Computed values

gas-phase dissociative ionization e⁻ + Ti(NHMe)(OMe)3 → Ti(OMe)3⁺ + NHMe + 2 e⁻ / ωB97M-V//ωB97X-D3(BJ) (remark: not checked against measurements) / reaction threshold energy from thermochemistry at 0 K: 9.80 eV
the gas-phase dissociative electron attachment e⁻ + VH3 → VH2 + H⁻ / r²SCAN-D4//ωB97X-D3(BJ) (remark: not checked against measurements) / reaction threshold energy from thermochemistry at 0 K: 1.63 eV
rutile-type TiO2, (110) film strained 50% of the way to the lattice of RhO2, space group Cmm2, the ideal rutile cell's axes a ≤ b, single domain at 0 K and fixed strain / LDA (remark: the same calculation in r2SCAN+rVV10 missed its lab check; functionals disagree on how polar it is; the cell is polar, so this may be a frozen ferroelectric's response; its symmetry isn't settled; undoped rutile TiO2 comes out much too soft) / average total (electronic + ionic) dielectric constant: 2530 / static relative permittivity along the film normal: 456 / total (electronic + ionic) dielectric constant along a: 330 / static dielectric constant along b: 330 / εc(0): 6940
Rh(111) with adsorbed N2O / RPBE//rev-vdW-DF2 (remark: the same calculation in rev-vdW-DF2 missed its lab check) / energy of adsorption (negative = exothermic): 0.22 eV / E_f [NH3(g)/H2O(g)/H2(g) reference]: 4.59 eV
diamond-cubic Ge (Fd-3m, No. 227), substitutional boron impurity (B_Ge), expt. lattice, q = -1, Td / RPBE / ⟨d(B–Ge)⟩ (defect B, 4 neighbors, 64-site cell, 1 k-point): 2.139 Å
H-passivated GaN(0001), except at the reaction site, reaction NH2* + H* → NH3(g) (recombinative desorption) at two neighbouring top atoms (Al-NH2 and Ga-H), θ(H) = 3/4, in-plane cell area 1.05 nm² / HSE06-D3(BJ)//r²SCAN+rVV10 (remark: not checked against measurements) / E_rxn to fully separated products: 3.16 eV / surface reaction energy excluding product desorption: 0.96 eV / energy cost of desorbing the gaseous product from the surface: 2.20 eV
a-In-Zn-O (cation ratio In:Zn = 1:3), O atom (of a hydroxyl; neighbours Zn at 1.96 Å (which has 4 O), Zn at 2.10 Å (5 O), Zn at 2.13 Å (4 O); H at 0.981 Å; 0.98 Å from the defect) at interstitial H (charge +1; as a hydroxyl; nearest metals Zn at 2.5 Å, Zn at 2.5 Å, Zn at 2.6 Å, Zn at 2.6 Å and Zn at 2.6 Å) / r²SCAN with a full core hole (remark: such values missed their lab check; a learned potential made the glass; includes a lasting rearrangement of the glass) / chemical shift of the O K absorption edge onset vs. the same atom with the defect absent: 1.94 eV / defect-induced shift of the same atom's O K-edge absorption centroid: 0.94 eV
amorphous In-Ga-Zn oxide (In:Ga:Zn = 1:3:2), O atom (bonded to 1 In, 1 Ga and 1 Zn; 2.54 Å from the defect) at an O vacancy (charge 0; the missing O was bonded to 3 Ga; nearest metals Ga at 1.4 Å, Ga at 1.7 Å, Ga at 1.9 Å, Zn at 3.5 Å and Zn at 3.5 Å) / LAK on r²SCAN geometries (remark: such values missed their lab check; a learned potential made the glass) / C_Q (e²qQ/h) of ¹⁷O: 5.05 MHz
the gas-phase oxidative addition Ru(CH2CHCHCH2)(CO)2 + NH3 → RuH(CH2CHCHCH2)(NH2)(CO)2 / ωB97X-D3(BJ) (remark: a species has a lower, rearranged form) / Hirshfeld charge at the Ru center of the product: 0.32 e
gas-phase dissociation Cl2⁺ → Cl⁺ + Cl, parent molecule: chlorine / ωB97M-V//ωB97X-D3(BJ) (remark: not checked against measurements) / dissociation energy D_0: 4.14 eV
Zn+Si co-substituted Al0.75Sc0.25N in the zinc blende structure (cation site fractions: Zn 8.33%, Si 8.33%), fully relaxed Al28Sc12Si4Zn4N48 supercell, one special quasi-random structure / r²SCAN+rVV10 / effective CN of Si: 3.9 / mean bond length of silicon atoms: 1.781 Å / effective CN of N: 3.7 / mean bond length of nitrogen atoms: 1.919 Å
amorphous indium gallium zinc oxide with an atomic ratio of In:Ga:Zn = 4:1:1, O atom (neighbours Ga at 1.91 Å (which has 3 O), In at 2.20 Å (6 O), In at 2.22 Å (5 O), In at 2.31 Å (6 O); 2.61 Å from the defect) at an O vacancy holding one H (charge -1; as H on metal; the missing O was bonded to 2 In and 1 Ga; nearest metals In at 1.7 Å, In at 1.8 Å, In at 2.1 Å, In at 3.0 Å and In at 3.6 Å) / HSE06 on r²SCAN geometries (remark: such values missed their lab check; a learned potential made the glass; it may ionize in a larger cell; metals trap two of the electrons, and in HSE06 such forms are almost never as stable as charge +1) / C_Q (e²qQ/h) of ¹⁷O: -1.04 MHz / asymmetry parameter η of the electric field gradient tensor: 0.68